Cs$_2$SiTe$_3$ [C2/m, No. 12]; r2SCAN+rVV10; net magnetic moment: 0.00 μB/atom
Rb$_3$Cl$_2$F$_3$ [P4/mmm, No. 123]; r²SCAN; net magnetic moment: 0.00 μB/atom
sodium tantalum oxide Na$_2$Ta$_3$O$_6$ [P$\bar{6}$2m, No. 189]; r2SCAN+rVV10; net magnetic moment: 0.00 μB/atom
sodium cerium nickel phosphide NaCeNi$_2$P$_2$ [P$\bar{3}$m1, No. 164]; r²SCAN; net magnetic moment: 0.00 μB/atom
lithium silicide Li$_5$Si$_2$ [R$\bar{3}$m, No. 166]; r2SCAN+rVV10; net magnetic moment: 0.00 μB/atom
ordered K$_{0.5}$Na$_{2.5}$As [R$\bar{3}$m, No. 166]; r²SCAN; net magnetic moment: 0.00 μB/atom
titanium niobium copper germanide Ti$_2$Nb$_2$CuGe [F222, No. 22]; r²SCAN; net magnetic moment: 0.00 μB/atom
strontium gallium phosphide SrGa$_2$P$_2$ [P6$_3$/mmc, No. 194]; r2SCAN+rVV10; net magnetic moment: 0.00 μB/atom
intermetallic ScHfNiRh$_5$ [P4/mmm, No. 123]; r²SCAN (remark: the magnetic order is undecided); net magnetic moment: 0.04 μB/atom
AgSbP$_2$S$_6$ [P2$_1$, No. 4]; r²SCAN; net magnetic moment: 0.00 μB/atom
rock salt MgTe; r2SCAN+rVV10; net magnetic moment: 0.00 μB/atom
cesium bismuth niobium oxide Cs$_2$BiNb$_5$O$_{15}$ [P4bm, No. 100]; HSE; net magnetic moment: 0.00 μB/atom